Simulation summary

According to r2SCAN+D3(BJ), Nb2Zr2Se7Te [Pm, monoclinic] has a formation enthalpy of -1.17 eV atom⁻¹.
According to r2SCAN+D3(BJ), NaLiZnTe2 [P3m1] (remark: doubtful: it includes the strain energy of another functional's geometry) has a formation enthalpy of -0.91 eV atom⁻¹.
According to optB88-vdW, intermetallic Zr2NiAu [Pmc21, orthorhombic] (remark: doubtful: it includes the strain energy of another functional's geometry) has a formation enthalpy of -0.47 eV atom⁻¹.
At the DFT (LDA) level, VSnO4 [Pmn21] (remark: doubtful: it includes the strain energy of another functional's geometry) shows a formation enthalpy of -2.26 eV atom⁻¹.
According to DFT-r2SCAN, PbCrF6 (lead chromium fluoride) [Fm-3m, cubic] has a formation enthalpy of -2.65 eV atom⁻¹.
At the r2SCAN-L level, chalcopyrite MgSiP2 [I-42d, tetragonal] (remark: doubtful: it includes the strain energy of another functional's geometry) shows a formation enthalpy of -0.50 eV atom⁻¹.
According to DFT (LDA), BaAg2TiTeS2Se [P1] (remark: doubtful: it includes the strain energy of another functional's geometry) has a formation enthalpy of -1.01 eV atom⁻¹.
At the r2SCAN-L level, VSe5 (vanadium selenide) [Cmcm, orthorhombic] (ferromagnetic) (remark: doubtful: it includes the strain energy of another functional's geometry) shows a formation enthalpy of -0.37 eV atom⁻¹.
In the lab, VS (B8, P63/mmc) shows a formation enthalpy of -188 kJ/mol (298 K). According to optPBE-vdW, VS [Fm-3m] (remark: not the ground state; doubtful: it includes the strain energy of another functional's geometry) has a formation enthalpy of -0.69 eV atom⁻¹.
According to DFT-r2SCAN, La2Zn6SiGe [Amm2, orthorhombic] has a formation enthalpy of -0.52 eV atom⁻¹.
According to rVV10, intermetallic VPd6In [P4/mmm, tetragonal] has a formation enthalpy of -0.34 eV atom⁻¹.
At the mBEEF level, SrScS2 (strontium scandium sulfide) [R-3m, rhombohedral] shows a formation enthalpy of -2.10 eV atom⁻¹.
According to DFT-r2SCAN, Ni5PbAs (nickel lead arsenide) [P4/mmm, tetragonal] has a formation enthalpy of -0.02 eV atom⁻¹.
At the PET-OMat-S (machine-learned potential) level, intermetallic W5RuNi2 [P-4m2, tetragonal] shows a formation enthalpy of 0.11 eV atom⁻¹.
According to DFT (LDA), W2Se3Te [P3m1, trigonal] (remark: doubtful: it includes the strain energy of another functional's geometry) has a formation enthalpy of -0.45 eV atom⁻¹.
At the PET-OMat-S (machine-learned potential) level, intermetallic La3YAu4Pb4 [C2/m, monoclinic] shows a formation enthalpy of -0.64 eV atom⁻¹.
According to MACE-MPA-0 (machine-learned potential), HfTaGe (hafnium tantalum germanide) [I4/mmm, tetragonal] has a formation enthalpy of -0.55 eV atom⁻¹.
According to SOGGA11, HgZnSSe [P2/m] has a formation enthalpy of -0.23 eV atom⁻¹.
According to DFT-HSE06, ScIn2AlGaN5 [Cm] has a formation enthalpy of -0.67 eV atom⁻¹.
At the MS2 level, SbAlPAs [I41md, tetragonal] (remark: doubtful: it includes the strain energy of another functional's geometry) shows a formation enthalpy of -0.06 eV atom⁻¹.
According to DFT-r2SCAN, BaCuSO [Pmmm, orthorhombic] has a formation enthalpy of -1.31 eV atom⁻¹.
According to DFT-r2SCAN, Ga2Al2AsSb3 [Fmm2, orthorhombic] has a formation enthalpy of -0.30 eV atom⁻¹.
According to DFT-PBEsol, YNaSn2S4 (yttrium sodium tin sulfide) [P2/m, monoclinic] has a formation enthalpy of -1.10 eV atom⁻¹.
At the DFT-HSE06 level, intermetallic Ca2Pd3Ga [R-3m, rhombohedral] shows a formation enthalpy of -0.90 eV atom⁻¹.